First-principles data

MgLiB3 (R-3m), spin-orbit: if heavy; anisotropic Eliashberg theory in r²SCAN; anisotropic Eliashberg T_c (r2SCAN, with any spin-orbit correction): 37.6 K
YSc2Rh4Al (P4/mmm), spin-orbit: if heavy; anisotropic Eliashberg theory in r²SCAN; anisotropic Eliashberg T_c (r2SCAN, with any spin-orbit correction): 0.0 K
Al4Ba4Ge3Si (P6_3/mmc); anisotropic Eliashberg theory in r²SCAN; anisotropic Eliashberg T_c (r2SCAN, with any spin-orbit correction): 5.8 K